First-principles data

DFT-r2SCAN predicts that an O atom (bonded to 3 In and 1 Zn; 3.32 Å from the defect) at interstitial H (charge -1; as H on metal; nearest metals In at 1.7 Å, Zn at 2.7 Å, In at 2.7 Å, Zn at 3.9 Å and Ga at 3.9 Å) in amorphous InGaZnO4 of low density (5.53 g/cm³) (remark: such values missed their lab check; a learned potential made the glass; usually not the lowest form at this charge; includes a lasting rearrangement of the glass) has a quadrupole coupling C_Q of ¹⁷O of 1.65 MHz and a field-gradient asymmetry η of 0.28.